Simulation summary

1. bare Si(100) surface, p(2×2) buckled-dimer reconstruction, reaction SiMe3(NHSiMe3) → SiMe3* + NHSiMe3* (dissociative adsorption), cell area 1.18 nm²: HSE06-D3(BJ)//r²SCAN+rVV10 (remark: its k-points omit Γ, so the gap may be too wide) theoretical HOMO–LUMO gap of the thin slab before reaction (including surface states) 0.80 eV, position of the slab's highest filled level on the vacuum scale prior to the reaction step -5.50 eV, vacuum-aligned lowest empty level of the slab before the surface reaction -4.70 eV, theoretical thin-slab band gap including surface states at the transition state 0.87 eV, theoretical electronic gap of the thin slab model with its surface states after reaction and before any product desorbs 0.95 eV